First-principles data

- orthorhombic KHSi2O5 [Pnma]: HSE06 theoretical least direct gap 6.98 eV, theoretical band gap with spin-orbit coupling 6.96 eV
- hexagonal LaCeH2Br4 [P-6m2]: r2SCAN+rVV10 shifted to the HSE06 gap onset of direct absorption at 1 per μm 4.20 eV, theoretical onset above band gap 0.03 eV, onset of direct absorption at 10 per μm 6.73 eV, direct absorption at 589 nm 0.00 per μm, efficiency of an ideal solar cell 0.5 μm thick by direct absorption 0.0 %
- orthorhombic W5RhIr6 [Immm]: r2SCAN interband ε2 (3 eV) 27, interband ε2 (5 eV) 13
- triclinic Cs2AsS5 [P-1]: r2SCAN+rVV10 distance to the next valence band 0.23 eV
- NaTeO2Cl [P21/m]: r2SCAN shifted to the HSE06 gap refractive index at 589 nm (at 33° from a) 1.85, refractive index at 589 nm (at 21° from c) 2.04, refractive index at 589 nm (along b) 2.07
- hexagonal SrY2Ga6 [P6/mmm]: r2SCAN colour CIELAB (L*) 72, colour CIELAB (a*) 7, colour CIELAB (b*) 7, colour CIELAB (C*) 9
- orthorhombic Mg5Ir2Cu [Pbam]: r2SCAN mean Bader charge (Mg) 1.55 e, mean Bader charge (Ir) -3.11 e, mean Bader charge (Cu) -1.52 e
- orthorhombic CoSc2IrO8 [Cmmm]: HSE06 theoretical least direct gap 0.48 eV
- La8AgIn2 [Immm]: r2SCAN mean Bader basin volume (La) 30.5 Å³, mean Bader basin volume (Ag) 35.9 Å³, mean Bader basin volume (In) 38.1 Å³
- Li3YBr6 [C2]: r2SCAN+rVV10 nearest neighbours (Li–Br) 2.70 Å, nearest neighbours (Y–Br) 2.78 Å
- tetragonal Mn2Ni3Zn [P4/mmm]: r2SCAN absorption of a small sphere in water (400 to 700 nm) 19 μm²/μm³, absorption of a small sphere in water (700 to 1350 nm) 7.2 μm²/μm³
- orthorhombic LiMg2TcN4 [Pmn21]: r2SCAN electron mass (along a) 1.3 m_e, electron mass (along c) 1.9 m_e, electron mass (along b) 4.5 m_e
- trigonal Y3AsSe2 [P-3m1]: r2SCAN interband ε2 (0.5 eV) 1.9, interband ε2 (0.75 eV) 0.77, interband ε2 (1 eV) 0.55, interband ε2 (1.25 eV) 0.60, interband ε2 (1.5 eV) 0.68, interband ε2 (2 eV) 0.87
- tetragonal LaNi2Zn4 [P42/mnm]: r2SCAN colour CIELAB (L*) 81, colour CIELAB (a*) 2, colour CIELAB (b*) 2, colour CIELAB (C*) 3
- SrRuRhSb2 [I-4m2]: r2SCAN reflectance (450 nm) 36 %, reflectance (550 nm) 49 %, reflectance (633 nm) 51 %, reflectance (650 nm) 52 %
- orthorhombic GaAlSe3 [Cmc21]: r2SCAN+rVV10 electron mass within layers 0.31 m_e, electron density of states mass 0.80 m_e, effective density of conduction states at 300 K 1.8e+19 per cm³, distance to the next conduction band 0.41 eV, hole mass 1.1 m_e, hole mass within layers 1.6 m_e
- orthorhombic CeRhGa [Pnma]: r2SCAN magnetisation 0.18 T, spin polarisation at Fermi level 55 %
- tetragonal ScTaNbO6 [P42nm]: r2SCAN field gradient Vzz (Sc) 2.56 ×10²¹ V/m², field gradient's asymmetry (Sc) 0.91, quadrupole coupling size (Sc) 13.6 MHz, highest NQR line (Sc) 2.66 MHz, field gradient Vzz (Ta) 15.5 ×10²¹ V/m², field gradient's asymmetry (Ta) 0.22
- orthorhombic RhPTe [Pbca]: r2SCAN volume 19.0 Å³/atom
- monoclinic C18H14F4I2N4 [C2/m]: r2SCAN+rVV10 energy above hull 336 meV/atom, cohesive energy 4.88 eV/atom, density 2.29 g/cm³, formation energy with spin-orbit coupling -0.188 eV/atom
- Zr4BiSbP2 [P-6m2]: r2SCAN field gradient Vzz (Bi) -15.8 ×10²¹ V/m², field gradient's asymmetry (Bi) 0.00, quadrupole coupling size (Bi) 161 MHz, highest NQR line (Bi) 26.8 MHz, field gradient Vzz (Sb) -5.87 ×10²¹ V/m², field gradient's asymmetry (Sb) 0.00
- SrAg2MnCl6 [R-3]: r2SCAN+U+rVV10 shifted to the HSE06 gap refractive index at long wavelengths 1.79, electronic permittivity 3.21, refractive index at 589 nm 1.82, birefringence at long wavelengths 0.020, birefringence at 589 nm 0.022, Abbe number 39
- monoclinic LaSe2F [Pm]: r2SCAN+rVV10 electrons per atom (filled shells, La 5d) 1.4, band centre from the valence band top (filled shells, La 5d) -3.66 eV, electrons per atom (filled shells, La 4f) 0.2, band centre from the valence band top (filled shells, La 4f) -2.84 eV, electrons per atom (filled shells, Se 4p) 4.2, band centre from the valence band top (filled shells, Se 4p) -2.66 eV
- tetragonal CaLa4Zn5 [P4/mmm]: r2SCAN width of hyperbolic range 0.00 eV, mean interband ε2 from 800 to 2500 nm 38
- monoclinic Y3SbO3 [C2/m]: r2SCAN shifted to the HSE06 gap theoretical onset above band gap 0.70 eV, onset of direct absorption at 10 per μm 1.82 eV, direct absorption at 589 nm 13 per μm, efficiency of an ideal solar cell 0.5 μm thick by direct absorption 15.0 %
- trigonal TaNb2Te2Se4 [P3m1]: r2SCAN+rVV10 largest spin moment within a sphere 0.55 μB
- hexagonal Sc3Zr3MnSb2 [P-62m]: r2SCAN shear modulus 38.8 GPa, Young's modulus 99.9 GPa, Poisson ratio 0.29, density 5.79 g/cm³, hydrostatic bulk modulus 72.3 GPa, universal anisotropy index 1.3
- orthorhombic NaAuThTe3 [Cmcm]: r2SCAN+rVV10 quadrupole coupling size (Th) 667 MHz, highest NQR line (Th) 197 MHz
- tetragonal VZnAl2 [I-4m2]: r2SCAN interband ε2 (3 eV) 17, interband ε2 (5 eV) 18
- tetragonal BeCN2 [I-42d]: r2SCAN gap slope with pressure -24.6 meV/GPa, theoretical gap slope with log volume 2.19 eV, theoretical least direct gap slope with log volume 1.60 eV, hydrostatic bulk modulus 89.1 GPa
- Y2ScMg [P4/mmm]: r2SCAN permittivity at 633 nm (ε1) 0.25, permittivity at 633 nm (ε2) 14
- NaTl2NpCl8 [P2/m]: r2SCAN+rVV10 sizes of spin moments (with spin-orbit coupling, Np) 2.65 μB, net spin moment (with spin-orbit coupling) 1.88 μB per formula unit